Simulation summary

Task: estimate the r2SCAN result for Al₃Li₄Ge₃O₁₂Br (P4̄3n, #218).
Answer: elastic constant (C11) 81.6 GPa, elastic constant (C12) 42.7 GPa and elastic constant (C44) 40.3 GPa

Task: estimate the r2SCAN result for RbGe₃TaO₉ (P6̄c2, #188).
Answer: elastic constant (C11) 118 GPa, elastic constant (C12) 27.0 GPa, elastic constant (C13) 55.0 GPa, elastic constant (C33) 170 GPa and elastic constant (C44) 33.0 GPa

Task: estimate the r2SCAN+U and HSE06 result for Mo₂YCaO₈ (I4̄, #82).
Answer: elastic constant (C11) 207 GPa, elastic constant (C12) 107 GPa, elastic constant (C13) 57.8 GPa, elastic constant (C33) 159 GPa, elastic constant (C44) 35.5 GPa and elastic constant (C66) 31.9 GPa

Q: What does r2SCAN give for CaHfSi2O7 (C2)?
A: The elastic constant (C11) is 280 GPa, the elastic constant (C12) is 91.7 GPa, the elastic constant (C13) is 111 GPa, the elastic constant (C22) is 215 GPa, the elastic constant (C23) is 128 GPa and the elastic constant (C33) is 235 GPa.

Q: What does r2SCAN+rVV10 and r2SCAN give for InCuSiTe₄ (I4̄, #82)?
A: The elastic constant (C16) is -1.0 GPa.

Q: What does r2SCAN+rVV10 and r2SCAN give for Sn₄TeS₃ (Pm, #6)?
A: The elastic constant (C44) is 20.0 GPa, the elastic constant (C55) is 20.8 GPa, the elastic constant (C66) is 37.6 GPa, the elastic constant (C15) is -0.9 GPa, the elastic constant (C25) is -0.2 GPa and the elastic constant (C35) is -0.2 GPa.

Task: estimate the r2SCAN result for zinc borate phosphate (Cm, #8).
Answer: elastic constant (C44) 29.7 GPa, elastic constant (C55) 47.1 GPa, elastic constant (C66) 24.8 GPa, elastic constant (C15) 10.4 GPa, elastic constant (C25) 8.1 GPa and elastic constant (C35) -14.6 GPa

Task: estimate the r2SCAN and HSE06 result for apatite-type Os₃Ba₅O₁₅Cl.
Answer: elastic constant (C11) 93.0 GPa, elastic constant (C12) 39.9 GPa, elastic constant (C13) 37.6 GPa, elastic constant (C33) 86.5 GPa and elastic constant (C44) 21.4 GPa

Q: What does r2SCAN give for Al₄BaO₇ (Pmn2₁, #31)?
A: The elastic constant (C11) is 107 GPa, the elastic constant (C12) is 22.0 GPa, the elastic constant (C13) is 12.5 GPa, the elastic constant (C22) is 106 GPa, the elastic constant (C23) is 14.6 GPa and the elastic constant (C33) is 108 GPa.

Task: estimate the r2SCAN result for LaPO4 (P6222).
Answer: elastic constant (C11) 156 GPa, elastic constant (C12) 58.9 GPa, elastic constant (C13) 59.6 GPa, elastic constant (C33) 225 GPa and elastic constant (C44) 35.4 GPa

Task: estimate the r2SCAN result for Cu2CdGeSe3S (Cm).
Answer: elastic constant (C11) 110 GPa, elastic constant (C12) 37.1 GPa, elastic constant (C13) 56.3 GPa, elastic constant (C22) 115 GPa, elastic constant (C23) 55.5 GPa and elastic constant (C33) 83.4 GPa

Q: What does r2SCAN give for MgCa₂AsP (Cmc2₁, #36)?
A: The elastic constant (C44) is 30.9 GPa, the elastic constant (C55) is 42.4 GPa and the elastic constant (C66) is 38.2 GPa.